DFT results

Compound  Space group  System  Method  Remark  Result
Ti8CO4  P-4m2  neutral Ti interstitial, 26-atom cell  GFN1-xTB (tight binding)  -  density of electronic states g(E) within roughly 0.4 eV on either side of the Fermi level 2.054 states/eV per atom
Be2Hf  P6/mmm  (11-20) surface, 7.5 Å film  r²SCAN  -  density of electronic states g(E) within roughly 0.2 eV on either side of the Fermi level 0.902 states/eV per atom
Bi2 Ca2 S1 Sr2  I4/mmm  (100) surface plane, 5.2 Å film  HSE12  -  E<sub>vac</sub> − E<sub>CBM</sub> 2.07 eV
As2 Te1  P-3m1  antimony incorporated on the arsenic sublattice (SbAs) (site 3 of 3), 1 in 42  HSE06+D3(BJ)  -  calculated E<sub>LUMO</sub> − E<sub>HOMO</sub> 0.000 eV
ordered SnPtS<sub>3.5</sub>Te<sub>0.5</sub>  Cm  neutral vacancy on the sulfur sublattice (VS) (site 3 of 5), 24-atom cell  mBEEF  -  calculated largest eigenvalue gap in the neighborhood of the Fermi level 0.332 eV; calculated E<sub>LUMO</sub> − E<sub>HOMO</sub> 0.052 eV
ordered In<sub>0.25</sub>Al<sub>0.75</sub>As<sub>0.75</sub>Sb<sub>0.25</sub>  R3m  -  PET-OMAD-S (machine-learned potential)  without LO-TO splitting  maximum zone-center phonon frequency (no LO-TO splitting) 356 cm-1
Cr1 Na3 O4  I-42m  (100) surface plane, 7.5 Å film  r²SCAN  -  average distance from each atom to its closest neighbor 1.897 Å; geometric slab thickness excluding atomic radii 7.007 Å; shortest nearest-neighbor distance 1.642 Å
rubidium copper trifluoride  -  thin (100)-oriented layer, about 12 Å thick  PBEsol  -  density of electronic states g(E) within roughly 0.2 eV on either side of the Fermi level 0.250 states/eV per atom
SrMg2As2  P-3m1  (11-20) surface, 8.8 Å film  HSE06  -  calculated bandgap energy 1.88 eV
Ba1 Bi1 Cu1  I4<sub>1</sub>md  (110) surface plane, 10.0 Å film  r²SCAN  -  average distance from each atom to its closest neighbor 2.867 Å; geometric slab thickness excluding atomic radii 8.638 Å; shortest nearest-neighbor distance 2.577 Å
As2 Ca1 Ru2  I4/mmm  germanium incorporated on the arsenic sublattice (GeAs), 1 in 10  PBEsol  -  substitutional energy 0.12 eV
CaSc4Zn5  P4/mmm  (101) surface, 9.9 Å film  LDA  -  vacuum work function 3.54 eV
ordered Al<sub>0.1</sub>In<sub>0.3</sub>Ga<sub>0.6</sub>P  P1  -  r²SCAN  -  formation energy from the elements -0.48 eV atom⁻¹
Au1 Ba2 Mg1  P4/mmm  (110) surface plane, 11.4 Å film  SCAN+rVV10  doubtful: it includes the strain energy of another functional's geometry  specific surface energy 0.51 J m⁻²
wurtzite zinc sulphide  -  hafnium incorporated on the zinc sublattice (HfZn), 1 in 18  r2SCAN+D3(BJ)  doubtful: the moment doesn't fit the electron count, so bands are partly filled on this k-mesh  total spin magnetic moment of the cell 1.75 μB; largest single-site spin moment (m<sub>max</sub>) 0.753 μB
ordered Ag<sub>2</sub>HgSi<sub>0.5</sub>Ge<sub>0.5</sub>STe<sub>3</sub>  Cm  -  r²SCAN  -  m<sub>e</sub>* 0.10 m₀
platinum dibismuthide  Pnnm  (100) surface plane, 11.2 Å film  vdW-DF-cx  -  density of electronic states g(E) within roughly 0.2 eV on either side of the Fermi level 0.420 states/eV per atom
Cr2 Rh1  Fd-3m  gold incorporated on the rhodium sublattice (AuRh), 1 in 8  HSE06  doubtful: the cell isn't fully relaxed  density of electronic states g(E) within roughly 0.4 eV on either side of the Fermi level 0.548 states/eV per atom
Ti2MoC2Si  P3m1  neutral Mo-on-Ti antisite (site 3 of 4), 48-atom cell  LDA  -  density of electronic states g(E) within roughly 0.4 eV on either side of the Fermi level 0.425 states/eV per atom
Al1 O6 Ta1 Zr1  P4<sub>2</sub>nm  neutral vacancy on the tantalum sublattice (VTa), 36-atom cell  GAM  -  total spin magnetic moment of the cell 5.002 μB; largest single-site spin moment (m<sub>max</sub>) 0.998 μB
Hf6InSb  Pm-3  Pb substituting for Sb, 1 in 4  r²SCAN  -  density of electronic states g(E) within roughly 0.4 eV on either side of the Fermi level 0.999 states/eV per atom
MgAg8Sn2  C2/m  (110) surface, 11.8 Å film  HSE06  -  calculated bandgap energy 0.00 eV
double perovskite Ca<sub>2</sub>OsInO<sub>6</sub>  -  gallium incorporated on the indium sublattice (GaIn), 1 in 4  SevenNet-0+D3(BJ) (machine-learned potential)  not the ground state  substitutional energy -0.44 eV
Ag3ZnAl6  P-3m1  (10-10) surface, 5.1 Å film  HSE06  -  density of electronic states g(E) within roughly 0.2 eV on either side of the Fermi level 0.266 states/eV per atom
Ga2 S1 Te4  C2/m  -  LDA  -  formation energy from the elements -0.17 eV atom⁻¹
Nb1 Ni1 Si1  P4/nmm  (100) surface plane, 5.3 Å film  HSE06  -  calculated bandgap energy 0.00 eV
Mn1 Pd3  P6<sub>3</sub>/mmc  neutral vacancy on the palladium sublattice (VPd), 24-atom cell  PBEsol  -  density of electronic states g(E) within roughly 0.4 eV on either side of the Fermi level 1.025 states/eV per atom; near-E<sub>F</sub> spin polarization 16.01 %; total spin magnetic moment of the cell 27.77 μB; largest single-site spin moment (m<sub>max</sub>) 3.986 μB
C1 O5 Sc5  C2/m  (100) surface plane, 9.4 Å film  HSEsol  doubtful: it includes the strain energy of another functional's geometry  specific surface energy 2.72 J m⁻²
Cu4 Ru1 Y5  P4/mmm  -  PET-OMAD-S (machine-learned potential)  -  volume per atom 19.9 Å³/atom
CaLaSe2  I41/amd  Br substituting for Se, 1 in 16  r2SCAN+SOC  -  density of electronic states g(E) within roughly 0.4 eV on either side of the Fermi level 0.408 states/eV per atom
Ti6AuGa5  Immm  (001) surface, 17.7 Å film  r2SCAN+SOC  -  vacuum work function 4.15 eV
ordered Ga<sub>0.875</sub>Al<sub>0.125</sub>Te<sub>0.125</sub>Se<sub>0.875</sub>  P3m1  neutral tellurium-on-selenium antisite (TeSe) (site 7 of 7), 48-atom cell  HSE12s  -  calculated largest eigenvalue gap in the neighborhood of the Fermi level 1.373 eV; calculated E<sub>LUMO</sub> − E<sub>HOMO</sub> 1.373 eV